Calculated properties

formula  space group  system  theory  remark  surface energy per unit area [J/m2]  experiment
O4 Ta1 W1 (010) surface  Cmmm, #65  3.5 Å film  GGA-PBE  -  1.32  -
B2 WMo  Pm-3m  (110) surface, 17.8 Å film  PET-MAD-S 1.6 (machine-learned potential)  -  3.23  -
In1 O4 Sc1 Zn1 (11-20) surface  R3m, #160  5.2 Å film  GGA-PBEsol  doubtful: it includes the strain energy of another functional's geometry  1.29  -
Mo (111) surface  Im-3m, #229  4.6 Å film  PET-OMat-S (machine-learned potential)  -  2.96  Mo (Im-3m): mean surface energy 1.96 J/m² (at melting point)